Formula; Symmetry; System; Theory; Sn isomer shift δ (vs. CaSnO3 or SnO2) [mm/s]; Nuclear quadrupole splitting of Sn [mm/s]; EFG Vzz (Sn) [×10²¹ V/m²]; Asymmetry parameter η of the Sn EFG tensor
Pd2AuSn2; P-3m1; 119Sn Mössbauer spectrum; r2SCAN; 1.99; 0.79; -9.59; 0.00
distrontium stannate; Pbam; Sn-119 Moessbauer spectrometry; r2SCAN; 0.32; 1.42; -15.9; 0.68
intermetallic Ag2In8Sn; P-1; Sn-119 Moessbauer spectrometry; r2SCAN; 2.59; 0.72; -8.48; 0.33
thallium tin oxide Tl8SnO6; R-3; Sn-119 Moessbauer spectrometry; r²SCAN+rVV10; 0.33; 0.36; -4.35; 0.00
Ca2Pd3SnGe4; P-4m2; 119Sn Mössbauer spectrum; r2SCAN; 1.77; 0.55; -6.61; 0.00
BaCrSn2F8; P-1; 119Sn Mössbauer spectrum; r²SCAN+rVV10; 3.53; 1.20; -14.1; 0.39
BaSn; I41/amd; 119Sn Mössbauer spectrum; r2SCAN; 2.09; 1.99; -21.8; 0.80
Sc3Pt2Sn3; P-62m; 119Sn Mössbauer spectrum; r2SCAN; 1.92; 0.76; -9.11; 0.06